Calculated properties

Calculations on gaseous Rh(EtCp)(C2H4)2 (name: (ethylcyclopentadienyl)bis(ethylene)rhodium) with B2GP-PLYP-D3(BJ)//ωB97X-D3(BJ) (remark: not checked against measurements; the ion is at best metastable) yield an adiabatic EA of -0.25 eV and a vertical detachment energy of the anion of 0.45 eV.

Calculations on gaseous ZrClBr2 (name: dibromochlorozirconium) with PBE0-D3(BJ)//ωB97X-D3(BJ) (remark: not checked against measurements; a ground state's spin is unsure) yield an adiabatic EA of 1.48 eV and a vertical detachment energy of the anion of 1.77 eV.

With r2SCAN-D4//ωB97X-D3(BJ), we obtain for gaseous InMe3(OMe2) (name: (dimethyl ether)trimethylindium) (remark: not checked against measurements; the ion is at best metastable; a dipole-bound anion wouldn't show in this basis) an adiabatic EA (anion relaxes to weakly associated fragments) of 0.00 eV.

Calculations on gaseous BOF (name: fluorooxoboron) with r2SCAN-D4//ωB97X-D3(BJ) (remark: not checked against measurements; the ion is at best metastable) yield an adiabatic EA of 0.10 eV and a vertical detachment energy of the anion of 1.30 eV.

With ωB97M-V//ωB97X-D3(BJ), we obtain for gaseous Ni(OH) (name: hydroxonickel) (remark: not checked against measurements; a ground state's spin is unsure) an adiabatic EA of 0.98 eV and a vertical detachment energy of the anion of 1.05 eV.

With ωB97M-V//ωB97X-D3(BJ), we obtain for gaseous PH(NEt2) (name: (diethylamido)hydridophosphorus) (remark: not checked against measurements) an adiabatic EA of 0.74 eV.

With B2GP-PLYP-D3(BJ)//ωB97X-D3(BJ), we obtain for gaseous SiF(OEt) (name: ethoxofluorosilicon) (remark: not checked against measurements; the ion is at best metastable) an adiabatic EA of -0.06 eV and a vertical detachment energy of the anion of 0.31 eV.

With ωB97M-V//ωB97X-D3(BJ), we obtain for gaseous Mn(CO)3 (name: tricarbonylmanganese) (remark: not checked against measurements; a ground state's spin is unsure; spin-contaminated) an adiabatic EA of 1.10 eV.

Calculations on gaseous Mg(O2CH)2 (name: bis(formato)magnesium) with r2SCAN-D4//ωB97X-D3(BJ) (remark: not checked against measurements; the ion is at best metastable) yield an adiabatic EA of 0.21 eV and a vertical detachment energy of the anion of 1.10 eV.

With PBE0-D3(BJ)//ωB97X-D3(BJ), we obtain for gaseous HfPh(OMe)3 (name: trimethoxo(phenyl)hafnium) (remark: not checked against measurements; the ion is at best metastable) an adiabatic EA of -0.36 eV and a vertical detachment energy of the anion of 0.80 eV.

Calculations on gaseous BEt2Cl (name: chlorodiethylborane) with CCSD(T)//ωB97X-D3(BJ) (remark: not checked against measurements; the ion is at best metastable) yield an adiabatic EA of -0.31 eV and a vertical detachment energy of the anion of 0.53 eV.

Calculations on gaseous BS (name: boron monosulfide) with ωB97M-V//ωB97X-D3(BJ) yield an adiabatic EA of 2.41 eV.